Compound, Space group, System, experiment, Functional, Remark, Calculated electronic band gap [eV]
orthorhombic ordered Al₀.₅In₀.₅As₀.₅Sb₀.₅, Pmm2, -, -, HSEsol, -, 0.80
R8 silicon, R3̄, -, Si (Fd-3m): band gap = 1.1 eV (bulk), GFN1-xTB (tight binding), doubtful: so small a gap may close between the k-points, 0.01
trigonal ordered Mo₀.₅W₀.₅S₀.₅Se₁.₅, P3m1, under uniaxial strain of +3% in the [0001] direction, -, B3LYP, -, 1.79
SbScSe₂Te, -, two-dimensional crystal, -, PBE, -, 0.63
monoclinic TaW₅N₆, Pm, "+1.6% (001) biaxial strain, out-of-plane dimension fixed", -, PBE, -, 0.00
trigonal SnGe₆C, P3m1, under uniaxial strain of +1% in the [0001] direction, -, LDA, -, 0.00
trigonal Au₂BiScO₄, P3̄m1, "+1.5% (0001) biaxial strain, out-of-plane dimension fixed", -, HSE06, -, 2.20
orthorhombic ordered In₀.₄Ga₀.₄Al₀.₂N, C222₁, under uniaxial strain of +1% in the [010] direction, -, AM05, -, 0.73
trigonal Hf₂Sn₂PtSe₁₀, P3m1, -, -, LDA, -, 0.00
orthorhombic AuCuHg₂Si₂, F222, at 15 gigapascals, -, PBEsol, -, 0.00
tetragonal EuBi₃, P4/mmm, "+1.5% (001) biaxial strain, out-of-plane dimension fixed", -, r2SCAN, -, 0.00
Sb2SeTe2, -, sheet, -, HSE06@PBE, -, 1.14
monoclinic zirconium dioxide, -, +1.2% shear deformation between [010] and [001], "unstrained ZrO2 (monoclinic, P21/c): band gap = 5.83 eV (direct)", PBEsol, -, 3.47
rhombohedral ordered AlP₀.₅As₀.₅, R3m, using the Ga₂PAs cell parameters, -, PBE+D3(BJ), -, 1.42
tetragonal HfSnO₄, P4̄m2, -, -, WC, -, 1.79
cubic RuCoZnSi, F4̄3m, at 6 gigapascals, -, PW91, -, 0.00